Calculated properties

* Hf3Ti7Ga3Sb3 (space group P-62m), In substituting for Sb, 1 in 6: r2SCAN+SOC (remark: doubtful: it includes the strain energy of another functional's geometry) substitution energy 1.23 eV
* Cd7ZnSe5Te3 (space group P3m1), P incorporated on the Se sublattice (P(Se)) (site 3 of 5), substitution level 1/15: DFT-HSE06 substitution energy 2.39 eV
* InGa4As2Sb3 (space group R3m), Se substituting for Sb (site 3 of 3), 1 in 9: DFT-r2SCAN substitution energy 0.10 eV
* double perovskite Sr2AlTaO6, Ga incorporated on the Al sublattice (Ga(Al)), substitution level 1/4: DFT-r2SCAN substitution energy 3.31 eV
* Nb3Ir (space group Pm-3n), Cu substituting for Ir, 1 in 8: DFT-HSE06 substitution energy 2.83 eV
* Ta3B2 (space group P4/mbm), Na substituting for Ta (12-fold site), 1 in 18: BLYP (remark: doubtful: it includes the strain energy of another functional's geometry) substitution energy 3.42 eV
* 2H-NbS2, Y incorporated on the Nb sublattice (Y(Nb)), substitution level 1/8: TPSS (remark: doubtful: it includes the strain energy of another functional's geometry) substitution energy -0.01 eV
* In2Te3 (space group Cm), As substituting for Te (3-fold site), 1 in 21: DFT-PBEsol substitution energy 0.54 eV
* Pd2B (space group Pnnm), Al incorporated on the B sublattice (Al(B)), substitution level 1/8: WC (remark: doubtful: it includes the strain energy of another functional's geometry) substitution energy 0.02 eV
* Hf3AlN (space group Cmcm), Bi incorporated on the Hf sublattice (Bi(Hf)) (15-fold site), substitution level 1/18: r2SCAN+SOC (remark: doubtful: it includes the strain energy of another functional's geometry) substitution energy 3.54 eV
* AuInBi (space group C2/m), Sn incorporated on the Bi sublattice (Sn(Bi)), substitution level 1/8: r2SCAN-L (remark: doubtful: it includes the strain energy of another functional's geometry) substitution energy 0.07 eV
* Hf4SSe6Te (space group P3m1), I incorporated on the Se sublattice (I(Se)) (site 6 of 6), substitution level 1/24: SG4 (remark: doubtful: it includes the strain energy of another functional's geometry) substitution energy 0.47 eV